DFT results

Q: What does rev-vdW-DF2 give for Y on Mo's site in free-standing monolayer 2H-MoTe2 (remark: a lower bound, as the guest's own compounds aren't counted; not checked against measurements)?
A: The zero-charge defect formation energy, molybdenum-rich growth conditions, bulk hcp Y as reference phase is -0.39 eV and the zero-charge defect formation energy, tellurium-rich growth conditions, bulk hcp Y as reference phase is -0.93 eV.

Task: estimate the HSE result for Sb on S's site in free-standing monolayer 1T-HfS2 (remark: not checked against measurements).
Answer: formation energy of the neutral defect relative to solid Sb and α-S 3.56 eV

Q: What does r2SCAN+rVV10 give for Zn on Ge's site in free-standing monolayer GeSe (puckered) (remark: not checked against measurements)?
A: The formation energy when neutral (from hcp Zn and diamond-structure Ge) is -0.65 eV.

Task: estimate the rev-vdW-DF2 result for Re substituting for Se in free-standing monolayer 2H-WSe2 (remark: a lower bound, as the guest's own compounds aren't counted; not checked against measurements).
Answer: zero-charge defect formation energy, tungsten-rich growth conditions, bulk hcp Re as reference phase 5.18 eV and zero-charge defect formation energy, selenium-rich growth conditions, bulk hcp Re as reference phase 5.92 eV

Q: What does rev-vdW-DF2 give for C_ad on free-standing ML 2H-MoSe2 (remark: the same atoms are lower as another defect; not checked against measurements)?
A: The formation energy when neutral (from graphite) is 5.39 eV.

Q: What does HSE give for an extra S atom at an in-layer interstitial site of free-standing ML 2H-MoS2 at 2% compressive biaxial strain (remark: the same atoms are lower as another defect; not checked against measurements)?
A: The E_f^0 referenced to α-sulfur is 7.60 eV, the formation energy at q = 0 under molybdenum-rich conditions is 9.04 eV and the formation energy at q = 0 under sulfur-rich conditions is 7.60 eV.

Task: estimate the rev-vdW-DF2 result for substitutional Ga on the In site in freestanding InSe monolayer (remark: not checked against measurements).
Answer: formation energy of the neutral defect relative to solid Ga and solid In -0.09 eV

Q: What does rev-vdW-DF2 give for Ti adatom on freestanding monolayer 1T-PtSe2 (remark: the same atoms are lower as another defect; not checked against measurements)?
A: The ΔHf for q = 0 with hcp Ti as the reservoir is -0.04 eV.

Task: estimate the r2SCAN+rVV10 result for SH on P's site in free-standing monolayer phosphorene (remark: not checked against measurements).
Answer: formation energy when neutral (from α-S, H2 gas and black P) 0.35 eV and formation energy when neutral (with P from the monolayer itself and the rest from the elements) 0.44 eV

Task: estimate the HSE result for a vacancy of Te beside a vacancy of Te across the layer in free-standing monolayer 2H-WTe2 (remark: not checked against measurements).
Answer: E^f[X^0] with μ_Te fixed at bulk elemental Te 4.10 eV, formation energy at q = 0 under tungsten-rich conditions 3.71 eV and formation energy at q = 0 under tellurium-rich conditions 4.10 eV

Task: estimate the r2SCAN+rVV10 result for a vacancy of Se beside a vacancy of Se across the layer in free-standing monolayer SnSe (puckered) (remark: depends on the cell's size; not checked against measurements).
Answer: E^f[X^0] with μ_Se fixed at bulk elemental Se 3.80 eV, formation energy at q = 0 under tin-rich conditions 2.50 eV and formation energy at q = 0 under selenium-rich conditions 3.80 eV

Q: What does rev-vdW-DF2 give for a vacancy of S in free-standing monolayer PdS2 (pentagonal) (remark: not checked against measurements)?
A: The E_f^0 referenced to α-sulfur is 2.03 eV, the formation energy at q = 0 under sulfur-rich conditions is 2.03 eV and the formation energy at q = 0 under palladium-rich conditions is 1.74 eV.

Q: What does r2SCAN+rVV10 give for Fe on W's site in free-standing monolayer 2H-WS2 (remark: a lower bound, as the guest's own compounds aren't counted; not checked against measurements)?
A: The neutral dopant formation energy in W-rich conditions with bcc Fe as the dopant reference is 3.30 eV and the neutral dopant formation energy in S-rich conditions with bcc Fe as the dopant reference is 0.75 eV.

Q: What does rev-vdW-DF2 give for substitutional Pb on the B site (Pb_B) in freestanding monolayer h-BN (remark: depends on the cell's size; not checked against measurements)?
A: The formation energy when neutral (from fcc Pb and α-B) is 6.66 eV.

Task: estimate the HSE result for N substitutional at the S site of freestanding single-layer 1T-SnS2 (remark: not checked against measurements).
Answer: formation energy in the neutral charge state with gas-phase N2 and α-S as references 3.00 eV

Task: estimate the HSE result for Cl_ad on free-standing ML MoSi2N4 (remark: not checked against measurements).
Answer: neutral defect formation energy referenced to Cl2 gas 0.19 eV

Task: estimate the rev-vdW-DF2 result for Cl substitutional at the S site of freestanding single-layer 1T-PtS2 (remark: a lower bound, as the guest's own compounds aren't counted; not checked against measurements).
Answer: neutral dopant formation energy in Pt-rich conditions with Cl2(g) as the Cl reference 0.01 eV and neutral dopant formation energy in S-rich conditions with Cl2(g) as the Cl reference 0.51 eV

Task: estimate the HSE result for O substitutional at the Se site of freestanding single-layer 1T-ZrSe2 (remark: not checked against measurements).
Answer: uncharged-defect formation energy (μ from O2 gas and solid Se) -2.51 eV